{"compound": "α-NiMoO4", "space_group": "C2/m", "system": "+2.4% biaxial strain in the (100) plane, other dimensions held", "method": "r2SCAN+rVV10", "net spin moment [Bohr magnetons per atom]": 0.33}
{"compound": "Al1 La1 O1 Si1", "space_group": "P6_3mc", "system": "under an applied pressure of 7.5 GPa", "method": "r2SCAN0", "calculated bandgap [eV]": 1.79}
{"compound": "N", "space_group": "Cmcm", "system": "at 3 GPa", "method": "PBEsol+D3(BJ)", "atomic volume [Å^3/atom]": 14.3}
{"compound": "Cu2 Pb1 S3", "space_group": "Cc", "method": "PET-OMAD-S (machine-learned potential)", "remark": "without LO-TO splitting", "highest optical phonon frequency at Γ [cm⁻¹]": 304}